At the the equilibrium of acceptors and holes (r²SCAN, with DD-RSH-CAM's dopant levels and band edges) level, NiAs-type BaO (P63/mmc) (put: acceptor, on: cation, density: 19, kelvin: 700, level: ddrsh) shows a log10 of the free hole concentration in cm⁻³ at 700 K of 11.1 and a Fermi level relative to the VBM at 700 K of 1.33 eV.